Crystal, Space group, Method, Result
Sr2HfBiO6, P21/c, MACE-MPA-0 (machine-learned potential), shear modulus (Hill average) 66.40 GPa; Young's modulus (Hill average) 169.6 GPa; Poisson's ratio (Hill average) 0.277; longitudinal speed of sound in a polycrystal 5.423 km/s; transverse speed of sound in a polycrystal 3.013 km/s; elastic Debye temperature 405.5 K
Sb6S4Te5, Cm, PET-MAD-S 1.6+D3(BJ) (machine-learned potential), lowest optical phonon at the zone centre (negative if imaginary) 33.94 cm⁻¹